Calculated properties

When a Si vacancy near the interface of SiO2 on relaxed Si0.5Ge0.5(001) (0.8 Å into the Si0.5Ge0.5 from interface 2, at a site bonded to 1 Ge + 2 O + 1 Si) is calculated with DFT-HSE06 (remark: one site in one model; one charge is only metastable; includes a wider rearrangement of the stack; this method missed its lab check), the optical (vertical) defect level for charge +2 → +1, referenced to the valence band edge of Si0.5Ge0.5 is -0.12 eV, the E_rel (q: +2 → +1, after the vertical transition) is 0.17 eV and the offset ΔQ of the potential energy minima in the configuration coordinate diagram, +2/+1 is 3.0 amu^½ Å.